DFT results

| Compound | Symmetry | Case | Functional | Remark | ⁷³Ge Fermi contact hyperfine interaction [MHz] | Anisotropic ⁷³Ge hyperfine coupling constant b (A∥ = a + 2b) [MHz] |
|---|---|---|---|---|---|---|
| rutile GeO2 | P42/mnm | Tc on Ge's site, charge +1, spin 1, about C2h symmetry, nucleus: Ge with 6 O at 1.85 to 1.91 Å, 3.48 Å from the atom with the most spin, mean of 4 alike | r²SCAN on HSE06 geometries | the ground state is unsure; the isotropic part lacks core polarization | -2.91 | -0.21 |
| diamond-cubic Ge | Fd-3m | Sb on Ge's site next to a vacancy of Ge, at the measured lattice, charge -1, spin 1, about C3v symmetry, nucleus: Ge with 4 Ge at 2.45 to 2.46 Å, 4.24 Å from the atom with the most spin, mean of 3 alike | hybrid DFT (HSE06) | the ground state is unsure; probably depends on the cell's size; the isotropic part lacks core polarization | -2.27 | -0.71 |